First-principles data

r2SCAN + Boltzmann transport with a constant mean free path run on BaSn3 (space group P63/mmc), r2SCAN structure (remark: not checked against measurements) finished: transverse orbital magnetoresistance Δρ/ρ (averaged over three axes, with field times mean free path at 100 T nm) = 3.0 %, transverse orbital magnetoresistance Δρ/ρ (averaged over three axes, with field times mean free path at 1000 T nm) = 58 %, longitudinal orbital magnetoresistance Δρ/ρ (averaged over three axes, with field times mean free path at 100 T nm) = 1.5 %, longitudinal orbital magnetoresistance Δρ/ρ (averaged over three axes, with field times mean free path at 1000 T nm) = 23 %
ωB97M-V//ωB97X-D3(BJ) run on electron-impact cracking of V(O)H gas to VO⁺ + H + 2e⁻ (remark: not checked against measurements) finished: thermochemical threshold energy at 0 K = 9.80 eV